DFT results

Within BLYP, a Mg_Si[0] center in chalcopyrite magnesium silicon arsenide (32-atom cell, μi = μi(pure element)) (remark: doubtful: it includes the strain energy of another functional's geometry) is found to have a formation energy E_f of 1.0 eV.
Within GGA-PBEsol, a Ti_Hf[0] center (site 1 of 2) in Hf₃ZrTi₂N₆ [P-1, no. 2] (24-atom cell, μi = μi(pure element)) is found to have a formation energy E_f of 0.1 eV.
Within DFT-LDA, a Nb_Li[0] center in ordered LiTa₀.₅Nb₀.₅O₃ [Amm2, no. 38] (30-atom cell, μi = μi(pure element)) (remark: doubtful: it includes the strain energy of another functional's geometry) is found to have a formation energy E_f of 3.0 eV.
A C_Si[0] center (next to 4 Ge) in Si₂Ge₅C [P3m1, no. 156] (32-atom cell, μi = μi(pure element)) was studied in GGA-PBE (remark: doubtful: it includes the strain energy of another functional's geometry), where its formation energy E_f equals 1.5 eV.
Within GGA-PBEsol, a V_Cu[0] center (next to 8 Al) in IrCu₅Al₆ [Pmmm, no. 47] (24-atom cell, μi = μi(pure element)) is found to have a formation energy E_f of 0.2 eV.
Within LAK, an Oᵢ[0] center in ferroelectric lithium niobate (40-atom cell, μi = μi(pure element)) (remark: doubtful: it includes the strain energy of another functional's geometry) is found to have a formation energy E_f of 2.0 eV.
A V_S[0] center (site 1 of 4) in ordered Mg₀.₂₅Zn₀.₇₅S [P3m1, no. 156] (32-atom cell, μi = μi(pure element)) was studied in PET-OMat-S+D3(BJ) (machine-learned potential), where its formation energy E_f equals 4.1 eV.
A V_Si[0] center in silicon (32-atom cell, μi = μi(pure element)) was studied in PET-OMat-S (machine-learned potential), where its formation energy E_f equals 3.7 eV. When Si (Fd-3m) is measured, the vacancy formation energy is 3.6 eV (error 0.2 eV).
A Mo_W[0] center (site 1 of 2) in NbW₂MoSe₈ [Pmm2, no. 25] (24-atom cell, μi = μi(pure element)) was studied in rSCAN (remark: doubtful: it includes the strain energy of another functional's geometry), where its formation energy E_f equals -0.4 eV.
A neutral Hf vacancy in AlB2-type HfB2 [P6/mmm] (24-atom cell, Hf-rich) was studied in r²SCAN, where its formation energy E_f equals 5.5 eV.
A V_K[0] center in KZnLaH₆ [P3m1, no. 156] (54-atom cell, μi = μi(pure element)) was studied in GGA-PBEsol, where its formation energy E_f equals 2.0 eV.
Within GGA-PBEsol, a Cuᵢ[0] center in Li₆ZnCl₈ [Fm-3m, no. 225] (30-atom cell, μi = μi(pure element)) is found to have a formation energy E_f of 2.7 eV.
Within r2SCAN+D3(BJ), a V_K[0] center in K₂GeAs₂ [Ibam, no. 72] (30-atom cell, μi = μi(pure element)) (remark: doubtful: it includes the strain energy of another functional's geometry) is found to have a formation energy E_f of 2.4 eV.
Within PET-OMAD-S (machine-learned potential), a V_Ga[0] center (site 1 of 3) in ordered Ga₀.₆Al₀.₄P [Cm, no. 8] (30-atom cell, μi = μi(pure element)) is found to have a formation energy E_f of 4.4 eV.
A Wᵢ[0] center in ordered WS₁.₅Se₀.₅ [P3m1, no. 156] ((0001) biaxial strain ε = +1%, 24-atom cell, relative to the pure elements) was studied in PBE+rVV10L (remark: doubtful: it includes the strain energy of another functional's geometry), where its formation energy E_f equals 4.3 eV.
A V_Hf[0] center in Ti₂HfCN₂ [Imm2, no. 44] (30-atom cell, μi = μi(pure element)) was studied in MACE-MPA-0 (machine-learned potential), where its formation energy E_f equals 4.9 eV.
Within MACE-MPA-0 (machine-learned potential), a V_Te[0] center (next to 3 Bi, 2 Sb and 1 Sc) in a sheet of Bi₂ScSbSe₂Te₄ (20-atom cell, μi = μi(pure element)) is found to have a formation energy E_f of 1.8 eV.
A Hfᵢ[0] center in HfPtSi [Pnma, no. 62] (24-atom cell, μi = μi(pure element)) was studied in PET-OMat-S (machine-learned potential), where its formation energy E_f equals 7.9 eV.
Within SevenNet-0 (machine-learned potential), a neutral Sr vacancy in SrSi2 [R-3m] (36-atom cell, Si-rich) is found to have a formation energy E_f of 0.9 eV.
A Vac_V[0] center in HfVH₄ [R-3m, no. 166] (24-atom cell, μi = μi(pure element)) was studied in DFT-LDA (remark: doubtful: it includes the strain energy of another functional's geometry), where its formation energy E_f equals 1.4 eV.
A neutral Ta-on-Nb antisite in HfTa2NbC4 [Cmmm] (32-atom cell, from the pure elements) was studied in r²SCAN, where its formation energy E_f equals -0.1 eV.
Within PET-OMAD-S (machine-learned potential), an As_Ga[0] center in Ga₄As₃N [P-43m, no. 215] (32-atom cell, μi = μi(pure element)) is found to have a formation energy E_f of 1.2 eV.
Within PBE+D3, a V_Se[0] center (next to 3 Ga) in ordered In₀.₅Ga₀.₅S₀.₅Se₀.₅ [P3m1, no. 156] (32-atom cell, μi = μi(pure element)) (remark: doubtful: it includes the strain energy of another functional's geometry) is found to have a formation energy E_f of 2.9 eV.
A V_In[0] center in ordered Mg₁.₅Zn₀.₅In [P-62m, no. 189] (36-atom cell, μi = μi(pure element)) was studied in GGA-PBE, where its formation energy E_f equals 0.5 eV.
A Na_Ag[0] center in NaAgClBr [R3m, no. 160] (28-atom cell, μi = μi(pure element)) was studied in GGA-PBEsol, where its formation energy E_f equals -2.7 eV.
A V_Zr[0] center in zirconium(IV) nitride [I-43d, no. 220] (zirconium-rich, 28 atoms/cell) was studied in PET-OMat-S (machine-learned potential), where its formation energy E_f equals 11.2 eV.
Within GGA-PBEsol, a neutral P-on-As antisite in K4ZnPAs [R3m] (28-atom cell, from the pure elements) is found to have a formation energy E_f of 0.1 eV.
A V_Co[0] center in Co₄NiAl₅ [P4/m, no. 83] (30-atom cell, μi = μi(pure element)) was studied in SevenNet-l3i5 (machine-learned potential), where its formation energy E_f equals 0.9 eV.
Within GGA-PBE, a neutral Se vacancy in CdZnSeTe [P3m1] (36-atom cell, from the pure elements) (remark: doubtful) is found to have a formation energy E_f of 2.7 eV.
A Li_Ga[0] center in Li₂AuGa [F-43m, no. 216] (32-atom cell, μi = μi(pure element)) was studied in PET-OMAD-S (machine-learned potential), where its formation energy E_f equals 0.6 eV.
A Cᵢ[0] center in CoNi₃Si₈ [Pmmm, no. 47] (24-atom cell, μi = μi(pure element)) was studied in PET-OMat-S (machine-learned potential), where its formation energy E_f equals 3.6 eV.
Within PET-OMat-S (machine-learned potential), a V_Mg[0] center in ordered Mg₀.₅Zn₀.₅O [C2/m, no. 12] (48-atom cell, μi = μi(pure element)) is found to have a formation energy E_f of 6.8 eV.